Computed values

| Crystal | Space group | Theory | Independent-particle birefringence Δn in the long-wavelength limit | Static refractive index in the independent-particle approximation |
|---|---|---|---|---|
| Al2GaAsSe3 | Pmm2 | r2SCAN+rVV10 with independent particles and HSE06's gap, at long wavelengths | 0.026 | 2.57 |
| delafossite GaCuO2 | - | r2SCAN+rVV10 with independent particles and HSE06's gap, at long wavelengths | 0.231 | 2.14 |